Simulation summary

- monoclinic Sn$_{5}$GeSi$_{3}$C [Cm, monoclinic], P = 1.5 GPa: r2SCAN+SOC near-Fermi-level density of states (DOS, window half-width ≈ 0.2 eV) 0.045 states/eV per atom
- trigonal Sc$_{3}$TiSn$_{2}$N$_{2}$ [P3m1, trigonal]: MS2 near-Fermi-level density of states (DOS, window half-width ≈ 0.2 eV) 0.398 states/eV per atom
- orthorhombic Ag$_{3}$PS$_{4}$ [Pmn2$_{1}$, orthorhombic], +1.5% equibiaxial strain in (001), other strain components zero: PBEsol lowest zone-center optical phonon frequency (negative if imaginary) 31.29 1/cm
- monoclinic RhInBr$_{6}$ [C2, monoclinic]: rVV10 lowest zone-center optical phonon frequency (negative if imaginary) 53.75 1/cm
- rhombohedral Na$_{2}$HfSO$_{6}$ [R$\bar{3}$, rhombohedral]: MS1 formation energy per atom -1.97 eV atom⁻¹
- monoclinic Rb$_{2}$PbCd$_{2}$Te$_{4}$ [C2/m, monoclinic], cell parameters taken from Rb$_{2}$PbCd$_{2}$Se$_{4}$: r²SCAN lowest zone-center optical phonon frequency (negative if imaginary) 40.26 1/cm
- monoclinic Cs$_{4}$AuI$_{2}$Cl [P2/m, monoclinic]: MGGAC (remark: doubtful) reciprocal of the direction-averaged inverse hole effective mass 2.227 m_e
- Ba2 F1 H1 I2 [P4̄m2]: WC electron band mass 0.51 m_e
- cubic PtPb$_{2}$ [Fm$\bar{3}$m, cubic], cell parameters taken from PtIn$_{2}$: r²SCAN near-Fermi-level density of states (DOS, window half-width ≈ 0.2 eV) 0.365 states/eV per atom, average band velocity magnitude at E$_{F}$ 9.997 10⁵ m/s
- orthorhombic YTaO$_{4}$ [Cmc2$_{1}$, orthorhombic]: HSE06 calculated band-gap energy 5.20 eV; vs observed: YTaO4 (phase not stated): optical gap = 5.1 eV (undoped, absorption and luminescence spectra)
- CaBiS3 [C2/m]: r²SCAN D$_{calc}$ 4.190 g/cm3, mean NN distance 2.554 Å, a-axis length 14.20 Å, lattice parameter b 5.365 Å, c 8.077 Å, β angle of the conventional unit cell 117.2 degrees
- tetragonal ZrGa$_{2}$Al [P4/mmm, tetragonal]: PBEsol lowest zone-center optical phonon frequency (negative if imaginary) 120.4 1/cm, e-ph resistivity at room temperature (I ∥ ab) 12.14 uOhm cm, phonon-limited resistivity along the c axis at room temperature 13.56 uOhm cm, λ$_{e}$-ph 0.550, conduction-electron mean free path at room temperature 7.525 nm
- Heusler ScPd2Sn [Fm-3m], +3% uniaxial strain along [001], other dimensions held: r2SCAN+SOC near-Fermi-level density of states (DOS, window half-width ≈ 0.2 eV) 0.463 states/eV per atom, average band velocity magnitude at E$_{F}$ 5.165 10⁵ m/s
- orthorhombic La$_{2}$CuAu [Amm2, orthorhombic], cell parameters taken from La$_{2}$PtAu: PBEsol conduction-electron mean free path at room temperature 3.286 nm
- rhombohedral RbSrCaO$_{6}$I [R3, rhombohedral], P = 2.5 GPa: HSE06 mean atomic volume 15.6 Å^3/atom
- trigonal SrBe$_{2}$P$_{2}$ [P$\bar{3}$m1, trigonal]: PBEsol reciprocal of the direction-averaged inverse hole effective mass 0.273 m_e, G$_{VRH}$ 54.65 GPa, Young's modulus E in the Hill approximation 133.7 GPa, elastic tensor component C$_{11}$ 165.9 GPa, elastic tensor component C$_{12}$ 30.08 GPa